r2SCAN+rVV10 predicts that PuTe4Tl5 (C2/m, #12) has a largest spin moment within a sphere of 4.99 μB.
r2SCAN+U predicts that K2Co3V2O8(OH)2 (C2/m) has a largest spin moment within a sphere of 2.59 μB.
r2SCAN gives AgBi2F8 (C2/m) a largest spin moment within a sphere of 0.56 μB.
r2SCAN predicts that AlNa2O6Rh2 (C2/m, #12) has a largest spin moment within a sphere of 0.32 μB.
r2SCAN+U gives Tl2CuZnF6 (I4/mmm) a largest spin moment within a sphere of 0.80 μB.
r2SCAN+rVV10 gives La2Se6Tl3U (C2/m, #12) a largest spin moment within a sphere of 2.62 μB.
r2SCAN predicts that Ag2F5Rb (C2/c, #15) has a largest spin moment within a sphere of 0.44 μB, a mean spin splitting in the top 1 eV of filled states of 0.039 eV, a mean spin splitting in the bottom 1 eV of empty states of 0.089 eV and a best other order less best altermagnet of 2.2 meV per magnetic atom.
r2SCAN gives In2NiTi6 (P-62m, #189) a largest spin moment within a sphere of 1.15 μB.